- spinel zinc gallate, temperature: 300: Boltzmann equation in the hybrid HSE06 direction-averaged lattice thermal conductivity κ_lat at room temperature from the HSE06 phonon BTE 23.33 W m⁻¹ K⁻¹, phonon thermal conductivity κph at room temperature in the direction of poorest heat conduction, calculated with HSE06 23.3 W m⁻¹ K⁻¹, HSE06 Boltzmann-transport lattice thermal conductivity anisotropy (highest/lowest direction) at room temperature 1.00, avg. phonon linewidth/frequency (300 K, BTE, HSE06) 1.59 %, κC/(κP + κC) at room temperature (phonon BTE, HSE06) 3.15 %; vs measured: thermal conductivity = 22.13 W/(m K) (spinel, single crystal, 298 K)
- chromium vanadate (CrVO4) (space group #74): derived from Berry phases for the Born charges (r2SCAN+U) largest principal value of Z*(V) 7.32 e